With a collision-limit estimate on ωB97M(2)//PBE0-D3(BJ) with Lindemann falloff, we obtain for the gas-phase reaction Al(CH3CH(CH2)CH3)2I → Al(CH3CH(CH2)CH3)I + CH3CH(CH2)CH3 (remark: not checked against measurements) a log k upper limit (base 10, k in s⁻¹) at 300 °C and 100 Pa N$_{2}$ of -9.4.
Calculations on the gas-phase reaction F2 → 2 F with a collision-limit estimate on ωB97M-V//PBE0-D3(BJ) with Lindemann falloff (remark: not checked against measurements) yield a log k upper limit (base 10, k in s⁻¹) at 300 °C and 100 Pa N$_{2}$ of -6.4.
Calculations on the gas-phase reaction CH2C(OH)CHCO → CH2C(O)CHCO + H with a collision-limit estimate on ωB97M(2)//PBE0-D3(BJ) with Lindemann falloff (remark: not checked against measurements) yield a log k upper limit (base 10, k in s⁻¹) at 300 °C and 100 Pa N$_{2}$ of -14.0.
Calculations on the gas-phase reaction Rh(acac)(cod) → Rh(CH3)(cod) + CH3C(O)CHCO (acac: acetylacetonate, cod: 1,5-cyclooctadiene) with transition-state theory on CCSD(T)//PBE0-D3(BJ) with Lindemann falloff (remark: the same calculation in ωB97M-V missed its lab check on main-group rates; the saddle lies below the separated products; a bond opens before this saddle, over an unknown barrier) yield a log k upper limit (base 10, k in s⁻¹) at 300 °C and 100 Pa N$_{2}$ of -6.6.
With a collision-limit estimate on PBE0-D3(BJ) with Lindemann falloff, we obtain for the gas-phase reaction Al(C2H5)2(acac) → Al(C2H5)(acac) + C2H5 (acac: acetylacetonate) (remark: not checked against measurements) a log k upper limit (base 10, k in s⁻¹) at 300 °C and 100 Pa N$_{2}$ of -6.7.
Calculations on the gas-phase reaction SiBr2I2 → SiBrI2 + Br with a collision-limit estimate on CCSD(T)//PBE0-D3(BJ) with Lindemann falloff (remark: not checked against measurements) yield a log k upper limit (base 10, k in s⁻¹) at 300 °C and 100 Pa N$_{2}$ of -15.7.
Calculations on the gas-phase reaction MoO2I → MoOI + O with a collision-limit estimate on ωB97M(2)//PBE0-D3(BJ) with Lindemann falloff (remark: not checked against measurements) yield a log k upper limit (base 10, k in s⁻¹) at 300 °C and 100 Pa N$_{2}$ of -42.6.
With a collision-limit estimate on CCSD(T)//PBE0-D3(BJ) with Lindemann falloff, we obtain for the gas-phase reaction Al(N(CH3)2)2I → Al(N(CH3)2)I + N(CH3)2 (remark: not checked against measurements) a log k upper limit (base 10, k in s⁻¹) at 300 °C and 100 Pa N$_{2}$ of -14.5.
Calculations on the gas-phase reaction Al(Me-amd)(CH3)2 → Al(Me-amd)(CH3) + CH3 (Me-amd: N,N'-dimethylacetamidinate) with a collision-limit estimate on PBE0-D3(BJ) with Lindemann falloff (remark: not checked against measurements) yield a log k upper limit (base 10, k in s⁻¹) at 300 °C and 100 Pa N$_{2}$ of -12.7.
With a collision-limit estimate on ωB97M-V//PBE0-D3(BJ) with Lindemann falloff, we obtain for the gas-phase reaction CH3C(CH3)2CH3 → CH3C(CH3)CH3 + CH3 (remark: not checked against measurements) a log k upper limit (base 10, k in s⁻¹) at 300 °C and 100 Pa N$_{2}$ of -12.6.
With a collision-limit estimate on CCSD(T)//PBE0-D3(BJ) with Lindemann falloff, we obtain for the gas-phase reaction Mo(C6H6)2 → Mo(C6H6) + C6H6 (remark: not checked against measurements) a log k upper limit (base 10, k in s⁻¹) at 300 °C and 100 Pa N$_{2}$ of -14.3.
Calculations on the gas-phase reaction Ir(MeCp)(cod) → Ir(cod) + MeCp (cod: 1,5-cyclooctadiene) with a collision-limit estimate on CCSD(T)//PBE0-D3(BJ) with Lindemann falloff (remark: not checked against measurements) yield a log k upper limit (base 10, k in s⁻¹) at 300 °C and 100 Pa N$_{2}$ of -22.7.
With a collision-limit estimate on ωB97M-V//PBE0-D3(BJ) with Lindemann falloff, we obtain for the gas-phase reaction Ir(Me-amd)(CO)2 → Ir(Me-amd)(CO) + CO (Me-amd: N,N'-dimethylacetamidinate) (remark: not checked against measurements) a log k upper limit (base 10, k in s⁻¹) at 300 °C and 100 Pa N$_{2}$ of -5.8.
Calculations on the gas-phase reaction cyclo[C(CH(CH3)2)CH2CH2C(CH3)CHCH] → cyclo[C(CH(CH3)2)CHCH2C(CH3)CHCH] + H with a collision-limit estimate on ωB97M(2)//PBE0-D3(BJ) with Lindemann falloff (remark: not checked against measurements) yield a log k upper limit (base 10, k in s⁻¹) at 300 °C and 100 Pa N$_{2}$ of -12.3.
With a collision-limit estimate on ωB97M(2)//PBE0-D3(BJ) with Lindemann falloff, we obtain for the gas-phase reaction CH3C(O)CHCO → CH3C(CH)O + CO (remark: not checked against measurements; a ground state's spin is unsure; the products need a change of spin) a log k upper limit (base 10, k in s⁻¹) at 300 °C and 100 Pa N$_{2}$ of -10.4.
With a collision-limit estimate on CCSD(T)//PBE0-D3(BJ) with Lindemann falloff, we obtain for the gas-phase reaction SiI3CH2CHCH2 → CH2CHCH2 + SiI3 (remark: not checked against measurements; the program warned about an electronic state) a log k upper limit (base 10, k in s⁻¹) at 300 °C and 100 Pa N$_{2}$ of -7.7.
With a collision-limit estimate on r²SCAN-D4//PBE0-D3(BJ) with Lindemann falloff, we obtain for the gas-phase reaction CH3CH(CH3)CH2CH(CH3)CH3 → CH3CH(CH3)CH2CHCH3 + CH3 (remark: not checked against measurements) a log k upper limit (base 10, k in s⁻¹) at 300 °C and 100 Pa N$_{2}$ of -9.5.
Calculations on the gas-phase reaction RuOF3 → RuF3 + O with a collision-limit estimate on ωB97M-V//PBE0-D3(BJ) with Lindemann falloff (remark: not checked against measurements) yield a log k upper limit (base 10, k in s⁻¹) at 300 °C and 100 Pa N$_{2}$ of -17.4.
With a collision-limit estimate on ωB97M-V//PBE0-D3(BJ) with Lindemann falloff, we obtain for the gas-phase reaction Al(N(CH3)2)2(hfac) → Al(N(CH3)2)2 + hfac (hfac: hexafluoroacetylacetonate) (remark: not checked against measurements) a log k upper limit (base 10, k in s⁻¹) at 300 °C and 100 Pa N$_{2}$ of -31.1.
With a collision-limit estimate on r²SCAN-D4//PBE0-D3(BJ) with Lindemann falloff, we obtain for the gas-phase reaction SiH3N(C(CH3)(NCH(CH3)2))(CH(CH3)2) → SiH3N(C(CH3)(NCHCH3))(CH(CH3)2) + CH3 (remark: not checked against measurements) a log k upper limit (base 10, k in s⁻¹) at 300 °C and 100 Pa N$_{2}$ of -5.5.
With a collision-limit estimate on ωB97M-V//PBE0-D3(BJ) with Lindemann falloff, we obtain for the gas-phase reaction Si(CH3)3(OC(CF3)(CHC(CF3)(O))) → Si(CH3)2(OC(CF3)(CHC(CF3)(O))) + CH3 (remark: not checked against measurements) a log k upper limit (base 10, k in s⁻¹) at 300 °C and 100 Pa N$_{2}$ of 3.5.
Calculations on the gas-phase reaction Co(acac)2 → Co(acac) + acac (acac: acetylacetonate) with a collision-limit estimate on ωB97M-V//PBE0-D3(BJ) with Lindemann falloff (remark: not checked against measurements) yield a log k upper limit (base 10, k in s⁻¹) at 300 °C and 100 Pa N$_{2}$ of -19.2.
Calculations on the gas-phase reaction SiCl3OCH3 → SiCl3OCH2 + H with a collision-limit estimate on CCSD(T)//PBE0-D3(BJ) with Lindemann falloff (remark: not checked against measurements) yield a log k upper limit (base 10, k in s⁻¹) at 300 °C and 100 Pa N$_{2}$ of -20.3.
Calculations on the gas-phase reaction Al(EtCp)Cl2 → Al(CH3)Cl2 + cyclo[C(CH2)CHCHCHCH] with transition-state theory on CCSD(T)//PBE0-D3(BJ) with Lindemann falloff (remark: the same calculation in ωB97M-V missed its lab check on main-group rates; a bond opens before this saddle, over an unknown barrier) yield a log k upper limit (base 10, k in s⁻¹) at 300 °C and 100 Pa N$_{2}$ of -6.2.